Simulation summary

Formula; Symmetry; Method; Result
Ag5In; No. 189; MACE-MPA-0 (machine-learned potential); "elastic tensor component C44 21.18 GPa; VRH Poisson's ratio 0.356; longitudinal acoustic velocity (polycrystalline average) 3.211 km/s; shear sound speed (polycrystalline) 1.518 km/s; Debye temperature from elastic constants 191.7 K"
ordered W0.5Mo0.5S1.75Se0.25; No. 156; PET-OMAD-S+D3(BJ) (machine-learned potential); "elastic tensor component C44 27.45 GPa; VRH Poisson's ratio 0.232"
Mg2CdP2; No. 156; PET-OMat-S (machine-learned potential); "elastic tensor component C44 23.84 GPa; VRH Poisson's ratio 0.346; longitudinal acoustic velocity (polycrystalline average) 5.002 km/s; shear sound speed (polycrystalline) 2.425 km/s; Debye temperature from elastic constants 297.9 K"
Mg6InSn; No. 123; SevenNet-l3i5 (machine-learned potential); "elastic tensor component C44 6.08 GPa; VRH Poisson's ratio 0.410; longitudinal acoustic velocity (polycrystalline average) 3.864 km/s; shear sound speed (polycrystalline) 1.509 km/s; Debye temperature from elastic constants 179.8 K"